1. FeCdTlF<sub>6</sub> [P-31c, No. 163]: r2SCAN+U Fe-projected spin moment magnitude from a calculation with spin-orbit coupling 4.09 Bohr magnetons
2. W<sub>2</sub>CoYO<sub>8</sub> [P2, No. 3]: r2SCAN+U Co-projected spin moment magnitude from a calculation with spin-orbit coupling 2.56 Bohr magnetons